Simulation summary

formula; symmetry; system; method; remark; most positive stable charge state [e]; minimum stable charge [e]
monoclinic HfO2; P21/c; Lu on Hf's site next to Ti on Hf's site; hybrid DFT (HSE06); shallow levels aren't counted; 2; -3
zinc-blende cadmium telluride; F-43m; Ga–vacancy defect pair (Ga_{Cd}–Vac_{Cd}); hybrid DFT (HSE06); shallow levels aren't counted; 1; -1
4H-silicon carbide; P63mc; Cl–O defect pair (Cl_{C}–O_{i}); hybrid DFT (HSE06); shallow levels aren't counted; 3; -1
hexagonal boron nitride; -; C–H defect pair (C_{B}–H_{i}); hybrid DFT (HSE06); shallow levels aren't counted; 2; 0